## Cu (Fm-3m), (100) cleavage through a layer of substitutional Pd on Cu sites, 3.92 Pd per nm² or 1 per 4 primitive cells of the plane, neutral cell, cut between atomic planes 1.79 Å apart
r2SCAN meta-GGA results
tensile stress across the cleavage plane when rigidly opened by 2.2 Å: 4.63 GPa